First-principles data

LaAu₂Cd₂ (I4/mmm) was studied in DFT-HSE06, where its bulk modulus B equals 78 GPa.
Within DFT-PBEsol, Co₄Cu (I4/m) is found to have an average DOS within approximately ±0.2 eV of the Fermi level of 0.923 states/eV per atom, a spin polarisation of the electronic states near the Fermi level of -62.63 % and a largest on-site spin moment of 1.638 μB.